Calculated properties

a-SiO$_2$ with an OH site density of 4.1 sites/nm², reaction ethanedithiol → C2H5S2* + H* (by S-H scission, opening one of the surface's Si-O bonds; ethanedithiol = 1,2-ethanedithiol), 1.45 nm² cell; r²SCAN+rVV10 (remark: one patch of a glass that a learned potential made; the slab has a lower form); q$_{Bader}$ of the reacting Si atom at the transition state: 3.25 e; q$_{Bader}$ of the reacting O atom at the transition state: -1.56 e; q$_{Bader}$ of the reacting S atom at the transition state: -0.51 e; q$_{Bader}$ of the reacting H atom at the transition state: 0.45 e